Computed values

| formula | space group | case | method | remark | result |
|---|---|---|---|---|---|
| BaRu2O8 | C2/m | (110) surface, 4.7 Å film | hybrid DFT (HSE06) | - | net magnetization 0.18 μB/atom |
| beta-Mo$_3$Gd$_2$O$_{12}$ | P-42$_1$m | substitutional nitrogen impurity at the oxygen site (N$_{\mathrm{O}}$) (site 3 of 4), 1 in 24 | DFT (PBEsol) | - | substitution energy E$_{sub}$ 5.13 eV |
| Al$_3$In$_3$P$_4$Sb$_2$ | P1 | neutral indium antisite on the antimony site (In$_{\mathrm{Sb}}$) (next to 1 Al and 3 In), 24-atom cell, from the pure elements | MACE-MPA-0 (machine-learned potential) | - | formation energy E$_f$ 1.20 eV |
| Sn$_2$Ge$_3$ | C2 | substitutional silicon impurity at the tin site (Si$_{\mathrm{Sn}}$) (next to 2 Ge and 2 Sn), 1 in 12 | DFT (PBEsol) | - | density of states N(E) averaged over approximately E$_F$ ± 0.4 eV 0.062 states/eV per atom |
| α-GaCuO$_2$ | - | substitutional niobium impurity at the gallium site (Nb$_{\mathrm{Ga}}$), 14.3% Nb | MS1 | doubtful: differences from other cells or methods may come from unequal k-meshes, smearings or other settings | largest local magnetic moment (spin contribution) 1.313 Bohr magnetons |
| CdCN$_2$ | R-3m | (11-20) facet, 15.9 Å film | DFT (r2SCAN) | - | calculated E$_g$ 2.53 eV |
| CaMnOS | Cmc21 | - | DFT (LDA) | not the ground state; doubtful | average electron effective mass 1.79 m_0 |
| TiCu$_2$Te$_3$ | - | substitutional iodine impurity at the tellurium site (I$_{\mathrm{Te}}$) (next to 3 Cu and 2 Ti) in a sheet, 5.56% I | r²SCAN-L | doubtful | work function 4.25 eV |
| ZnAgSc$_4$ | P4/mmm | (101) facet, 9.4 Å film | DFT (r2SCAN) | - | surface energy γ 1.53 J/m2 |
| Zr4Ti2Ge3 | Amm2 | - | OFR2 | doubtful: it includes the strain energy of another functional's geometry | E$_f$ -0.60 eV atom⁻¹ |
| Co$_5$Ru$_3$ | Cmm2 | neutral missing cobalt atom (v$_{\mathrm{Co}}$) (next to 6 Co and 6 Ru), 32-atom cell | PBEsol+DMFT | - | largest screened d-shell local moment in the paramagnetic phase 0.716 Bohr magnetons; largest instantaneous d-electron local moment 1.632 Bohr magnetons |
| Mo$_3$WSe$_8$ | P-6m2 | substitutional phosphorus impurity at the selenium site (P$_{\mathrm{Se}}$) (site 3 of 4), 12.5% P | rVV10 | doubtful | total spin magnetic moment of the cell 0.200 Bohr magnetons; largest local magnetic moment (spin contribution) 0.062 Bohr magnetons |